r²SCAN+rVV10 run on monoclinic Pu2MgTl3S6 [No. 12] finished: atomic volume = 25.3 Å³ per atom